First-principles data

r2SCAN meta-GGA gives an O atom (bonded to 1 In, 1 Ga and 1 Zn; 3.74 Å from the defect) at an O vacancy (charge 0; the missing O was bonded to 1 In and 3 Zn; nearest metals Zn at 1.6 Å, In at 1.6 Å, Zn at 2.3 Å, Zn at 3.0 Å and Zn at 3.1 Å) in InGaZnO4 in a low-density amorphous state at 4.75 g/cm³ (remark: such values missed their lab check; a learned potential made the glass; includes a lasting rearrangement of the glass) a ¹⁷O quadrupolar coupling constant C_Q of 4.87 MHz and an EFG asymmetry parameter η of 0.38.